At the PBEsol level, a Sn substitutional on Si (Sn_Si) in zinc-blende GeSi in F-43m (ordered model, neutral) shows a distance from Sn to Ge (the 4 nearest Ge) of 2.57 Å and a stretching force constant between Sn and Ge (the 4 nearest Ge) of 7.5 eV/Å².